DFT results

Calculations on the Pt₃Ru (110) surface [No. 123] (7.7 Å thin film) with r2SCAN meta-GGA (remark: doubtful) yield a density of states within about 0.2 eV of the Fermi level of 1.360 states/eV per atom.
With r2SCAN meta-GGA, we obtain for Cl substituting for S (next to 3 Sn) in a sheet of TaSn2S4Se2 (1 in 12) a work function of 5.3 eV.
Calculations on GaCuV₂ [No. 11] with r2SCAN+SOC yield a density of states within about 0.2 eV of the Fermi level of 0.549 states/eV per atom.
Calculations on a neutral Ni-on-Pt antisite defect (NiPt) in NiPtW₆ [No. 123] (32-atom supercell) with r2SCAN meta-GGA yield a mean outward shift of the defect site's first shell of neighbours of -0.035 Å and a largest shift of a host atom of 0.040 Å.
With r2SCAN+D3(BJ), we obtain for the Mg₂BaO₃ (100) surface [No. 71] (7.1 Å thin film) an electron affinity of 1.5 eV.
With DFT-LDA, we obtain for Sn replacing In (SnIn) (site 1 of 5) in Al₂In₅Sb₇ [No. 8] (on 1 of 15 sublattice sites) (remark: doubtful: it includes the strain energy of another functional's geometry) a substitution energy of 0.7 eV.
Calculations on Au₃RhNi₂Ag₆ [No. 65] with r2SCAN meta-GGA yield a transverse speed of sound in a polycrystal of 1.661 km/s and an elastic Debye temperature of 222.0 K.
Calculations on Al replacing Mg (AlMg) in MgGaScO₄ [No. 160] (on 1 of 4 sublattice sites) with BLYP (remark: doubtful: it includes the strain energy of another functional's geometry) yield a substitution energy of 0.0 eV.
With r2SCAN meta-GGA, we obtain for the Cu₅Pt₄Co (001) surface [No. 2] (11.3 Å thin film) a mean distance to the nearest neighbour of 2.515 Å, a distance between the film's outermost nuclei of 9.987 Å and a shortest distance between two atoms of 2.467 Å.
Calculations on Sb replacing Se (SbSe) in Pt₅S₈Se₂ [No. 164] (on 1 of 6 sublattice sites) with r2SCAN meta-GGA (remark: doubtful: it includes the strain energy of another functional's geometry) yield a substitution energy of 1.1 eV.
Calculations on a neutral Mn vacancy defect (VMn) in Al₅Mn₂ [No. 166] (28-atom supercell) with r2SCAN meta-GGA yield a density of states within about 0.4 eV of the Fermi level of 0.380 states/eV per atom.
With r2SCAN meta-GGA, we obtain for Mo₆V [No. 166] a density of states within about 0.4 eV of the Fermi level of 0.521 states/eV per atom.
Calculations on Hf₅Si₃ [No. 193] with LAK yield a density of states within about 0.4 eV of the Fermi level of 0.442 states/eV per atom.
With r2SCAN meta-GGA, we obtain for Ti3NbC2N2 [Pm] a lattice constant a of 6.121 Å, a lattice constant b of 4.322 Å and a lattice constant c of 6.851 Å.
With r2SCAN+D3(BJ)-ATM, we obtain for a neutral In vacancy (site 4 of 6) in In6AlP2As5 [Cm] (42-atom cell) a calculated widest gap near the Fermi level of 0.391 eV and a calculated gap between filled and empty levels of 0.000 eV.
With HSE06 hybrid DFT, we obtain for MgSr₂S₃ [No. 164] a calculated smallest direct gap of 4.101 eV and a hole mass (harmonic mean over directions) of 0.514 m_e.